crystal & system & functional & remark & binding energy (positive if bound) relative to interstitial F 5.5 Å into the amorphous Al2O3 (Fermi level at the CBM of amorphous ZrO2) [eV] \\
\hline
V_O + F near the interface of a-ZrO$_2$ on a-Al$_2$O$_3$ & a-Al$_2$O$_3$ side of interface 1, d = 1.9 Å & r2SCAN & one site in one model; includes a wider rearrangement of the stack; not checked against measurements & 0.60 \\